Calculated properties

MACE-MPA-0 (machine-learned potential) gives N5Nb4Ta in Amm2 a cell volume per atom of 10.9 Å^3/atom.

MACE-MPA-0 (machine-learned potential) predicts that Pt3S2 in R32 has a cell volume per atom of 17.1 Å^3/atom.

HSE06 predicts that GaSnTi4 in P-6m2 has a cell volume per atom of 17.0 Å^3/atom.

PBEsol predicts that DyIrSi3 in I4mm (+2% uniaxial strain along [100]) has a cell volume per atom of 16.9 Å^3/atom.

OFR2 predicts that MoZr2 in Fmmm has a cell volume per atom of 19.9 Å^3/atom.

r²SCAN+SOC predicts that AlGa6N8Sc in P-42m has a cell volume per atom of 11.6 Å^3/atom.

r²SCAN+SOC predicts that Sb2TiV5 in P-4m2 has a cell volume per atom of 15.2 Å^3/atom.

PBEsol gives GaMn6Si3Sn2 in Cmmm a cell volume per atom of 12.9 Å^3/atom.